First-principles data

We ran HSE06 on monoclinic TlH2N (P2_1/m) (+0.5% biaxial strain in the (001) plane) and found that its calculated Eg (direct) is 1.894 eV.

We ran HSE06+D3(BJ) on triclinic C5H6N2O5 (P-1) (+2.4% biaxial strain in the (001) plane, other dimensions held) and found that its calculated Eg (direct) is 3.771 eV and its directionally averaged hole effective mass (harmonic mean) is 2.184 m_0.

When Sr4As2ClBr (P-1) (at 1.5 GPa) is calculated with PBEsol, the calculated Eg (direct) is 0.344 eV.

We ran r2SCAN+D3(BJ) on triclinic C10H6Te2 (P-1) (-3.6% biaxial strain in the (001) plane, other dimensions held) and found that its calculated Eg (direct) is 2.073 eV.

We ran DD-r2SCANH on trigonal ordered Ga0.5Al0.5Te0.125Se0.875 (P3m1) and found that its calculated Eg (direct) is 2.214 eV.

When triclinic C2Cl16Si6 (P-1) (at 1.5 GPa) is calculated with LDA, the calculated Eg (direct) is 4.333 eV.

We ran HISS on tetragonal Bi2ScO4Cl (P4/mmm) and found that its calculated Eg (direct) is 3.346 eV.

When rhombohedral HfZnO3 (R-3) (at 6 GPa) is calculated with PBEsol, the calculated Eg (direct) is 4.314 eV.

We ran LDA on NiAs-type BaO (P6_3/mmc) (-2% biaxial strain in the (10-10) plane) and found that its calculated Eg (direct) is 2.235 eV. When unstrained BaO (NaCl type, Fm-3m) is measured, the smallest direct gap is 3.98 eV (single crystal, 2 K, direct gap at X point).

We ran DD-RSH-CAM on Sn3SiO8 (I-42m) and found that its calculated Eg (direct) is 4.535 eV.

We ran HSE06 on rhombohedral ScKC2O6 (R-3) and found that its calculated Eg (direct) is 5.786 eV and its median photon energy hν for optical transitions is 12.87 eV.

When triclinic C4H20B4Cl2N2O6 (P-1) is calculated with HSEsol, the calculated Eg (direct) is 5.370 eV.

We ran PBEsol on rhombohedral TlAgNa2F6 (R3) (at 7.5 GPa) and found that its calculated Eg (direct) is 0.785 eV.

When SO3 (P21/c) (-1% uniaxial strain along [001]) is calculated with r2SCAN+D3(BJ), the calculated Eg (direct) is 6.215 eV.

We ran PBEsol+D3(BJ) on monoclinic Au3AlO6 (C2/m) (-1% uniaxial strain along [010]) and found that its calculated Eg (direct) is 0.981 eV.

When monoclinic SnSi4O9 (C2) (at 3 GPa) is calculated with PBEsol, the calculated Eg (direct) is 3.392 eV.